Calculated properties

* Ba4In2AlGaO10 (space group Imm2): r2SCAN meta-GGA (remark: doubtful) reciprocal of the direction-averaged inverse hole effective mass 0.715 m_e, energy relative to the composition-weighted average of Ba<sub>2</sub>InGaO<sub>5</sub> and Ba<sub>2</sub>InAlO<sub>5</sub> in their Ima2 forms -0.414 meV atom⁻¹
* SrCa<sub>2</sub>SSe<sub>2</sub> (space group Immm): HSE06 hybrid DFT calculated E<sub>g</sub>^dir 3.661 eV, reciprocal of the direction-averaged inverse hole effective mass 0.473 m_e, G<sub>H</sub> 34.15 GPa, E<sub>Hill</sub> 83.68 GPa, Poisson's ratio ν<sub>H</sub> in the Hill approximation 0.225, polycrystalline longitudinal sound velocity 5.090 km/s